DFT results

compound & symmetry & system & theory & remark & result & measured \\
\hline
monoclinic GaAlSSe$_2$ & Cc, monoclinic & - & B3LYP & doubtful: it includes the strain energy of another functional's geometry & Ga$_2$SSe$_2$–Al$_2$SSe$_2$ mixing energy (I41md endmembers as reference) 2.187 meV per atom & - \\
BiIn2SbTe6 & Pm & - & r2SCAN+rVV10 & - & formation enthalpy -0.29 eV atom⁻¹ & - \\
tetragonal ZrAl & P4/nmm, tetragonal & - & r²SCAN & - & formation enthalpy -0.25 eV atom⁻¹ & ZrAl (Cmcm): formation enthalpy = -85 kJ/mol \\
marcasite-type FeSe$_2$ & - & +2% biaxial strain in the (010) plane & r²SCAN & without LO-TO splitting & maximum zone-center phonon frequency (no LO-TO splitting) 308 cm^-1 & - \\
triclinic PdS$_2$Cl$_6$ & P$\bar{1}$, triclinic & at 4 GPa & HSE06+D3 & without LO-TO splitting & maximum zone-center phonon frequency (no LO-TO splitting) 541 cm^-1 & - \\
white tin (Sn) & - & +1.5% uniaxial strain along [100] & HSE & - & calculated electronic band gap 0.00 eV & unstrained Sn (I41/amd): band gap = 0 eV (a metal, no gap) \\
orthorhombic Zn$_3$BeS$_2$Se$_2$ & Amm2, orthorhombic & - & GGA-PBEsol & - & V/N 19.4 Å³ per atom & - \\
L21 AlNi$_2$V & - & - & HISS & - & V/N 11.7 Å³ per atom & - \\
tetragonal InB$_4$P$_3$As$_2$ & I$\bar{4}$m2, tetragonal & - & PET-MAD-S 1.6 (machine-learned potential) & - & lowest optical phonon frequency at Γ (imaginary shown as negative) 30.68 cm^-1 & - \\
monoclinic Rb$_2$Cs$_4$OTe$_2$ & C2/m, monoclinic & - & r²SCAN & - & static ε$_r$ 10.3 & - \\
monoclinic Hg$_2$Zn$_3$CdS$_5$Se & Cm, monoclinic & - & r2SCAN-L & - & hole eff. mass (directional harmonic avg.) 0.277 m₀ & - \\
monoclinic Cu$_2$Ba$_4$Sb$_3$P & Cm, monoclinic & - & AM05 & - & V/N 32.1 Å³ per atom & - \\
cubic InLuLiCa & F$\bar{4}$3m, cubic & - & r²SCAN & - & V/N 26.0 Å³ per atom & - \\
tetragonal Cs$_2$PoI$_6$ & I4/m, tetragonal & +3% biaxial strain in the (001) plane & HSEsol & - & calculated minimum vertical band gap 2.496 eV & - \\
La2PdAgGe2 & P-6m2 & - & GGA-PBEsol & - & bulk modulus K 83 GPa & - \\
monoclinic GaIn$_5$AsPSb$_4$ & Cm, monoclinic & +1% uniaxial strain along [100] & r2SCAN+rVV10 & - & E$_{strain}$ 0.483 meV per atom; tension-positive uniaxial stress 0.509 GPa & - \\